compound & symmetry & functional & site magnetic moment (max.) [Bohr magnetons] & net magnetization [T] & FM stabilisation energy against the most favourable competing order [meV per magnetic atom] \\
\hline
Ba$_{2}$MnUO$_{6}$ & Fm-3m & r2SCAN+U & 4.17 & 0.38 & 1 \\